Calculated properties

At the HSE06 + spin-orbit coupling level, the In$_{0.0625}$Ga$_{0.9375}$N–Al$_{0.25}$Ga$_{0.75}$N heterointerface, coherently strained to (0001)-oriented GaN (remark: this method failed a lab check: barrier for holes) shows a valence band step from Al$_{0.25}$Ga$_{0.75}$N to In$_{0.0625}$Ga$_{0.9375}$N of 0.260 eV.